Computed values

According to HSE06-D3(BJ)//r2SCAN+rVV10, the reaction H2(g) + Cl* → H* + HCl(g) (exchange with a surface group; the molecule's H atom bonds to the surface group's Cl atom, and the rest of the molecule stays on the surface) at a surface In atom on otherwise clean mixed-dimer InP(001)-(2×4) surface (co-adsorbed H on an adjacent P, slab supercell with 2.77 nm² surface area per side) (remark: not checked against measurements) has an adsorption energy before reaction, E(adsorbed) − E(separated) of -0.09 eV, an energy of reaction between isolated reactants and isolated products of 1.19 eV, a reaction energy to the adsorbed product state, referenced to the separated reactants, before desorption of 0.91 eV and a desorption energy of the gaseous product of 0.28 eV. According to RPBE//r2SCAN+rVV10, the reaction N-H* + Ta(NtBu)(NEtMe)3 → N-Ta(NtBu)(NEtMe)2* + HNEtMe (first ligand exchange) on θ-TaN(0001) terminated by a full layer of NH at the sites of the next N layer (0.89 nm² slab cell) (remark: not checked against measurements; its electronic state is in doubt) has an adsorption energy before reaction, E(adsorbed) − E(separated) of 0.87 eV, an energy of reaction between isolated reactants and isolated products of 1.89 eV, a reaction energy for the lowest-energy site found, between separated reactants and separated products of 0.91 eV and a reaction energy to the adsorbed product state, referenced to the separated reactants, before desorption of 3.34 eV. According to HSE06-D3(BJ)//r2SCAN+rVV10, the etch step (*C)3Si• + C2F6(g) → (*C)3SiF + CF3(CF2)(g) (the dangling bond taking F from C2F6) on 4H-SiC(0001) with a single hydrogen atom chemisorbed on each first-layer Si atom (periodic slab with a lateral area of 0.98 nm²) (remark: not checked against measurements; on the hexagonally stacked one of this polytype's two terraces) has an E_ads = E(surface + reactant) − E(surface) − E(reactant) of -0.19 eV, an E(separated products) − E(separated reactants) of -1.26 eV, an E(adsorbed products) − E(separated reactants) of -1.46 eV and a desorption energy of the gas-phase product of 0.21 eV. At the r2SCAN+rVV10 level, the reaction NH3(g) + CH3* → NH2* + CH4(g) (exchange with a surface group; the molecule's H atom bonds to the surface group's C atom, and the rest of the molecule stays on the surface) at a surface Ga atom on otherwise H-covered Al0.5Ga0.5N(0001) (H on three top atoms in four, a neighbouring Ga bears H, 1.02 nm² cell) (remark: not checked against measurements; one random arrangement of the alloy) shows an E(pre-reaction complex) − E(surface) − E(gas-phase reactant) of -2.44 eV, an E(separated products) − E(separated reactants) of -1.12 eV, a ΔE_rxn from separated reactants to products still adsorbed on the surface of -1.50 eV and a desorption energy of the gas-phase product of 0.38 eV.